Task: estimate the PBEsol result for Zn4O3S in I-42m (at 12 GPa) (remark: without LO-TO splitting).
Answer: ω_max(Γ) 559 1/cm

Q: What does PBEsol give for In3GaPSb3 in Pm (+1.5% shear strain between [001] and [010]) (remark: without LO-TO splitting)?
A: The ω_max(Γ) is 283 1/cm.